Simulation summary

## pre-reaction complex of the gas-phase ligand exchange AlF₃ + SiCl(CH₃)₃ → AlClF₂ + SiF(CH₃)₃, calculated as a singlet
ωB97X-D3(BJ) results
length of the Al–F bond that is cleaved in the reaction: 1.66 Å
Mayer bond order of the reaction's scissile Al–F bond: 1.01
length of the Si–Cl bond that is cleaved in the reaction: 2.17 Å
Mayer bond order of the reaction's scissile Si–Cl bond: 0.80
distance between the Al and Cl atoms that become bonded in the reaction: 2.34 Å
bond order (Mayer) of the Al–Cl bond formed on going from reactants to products: 0.54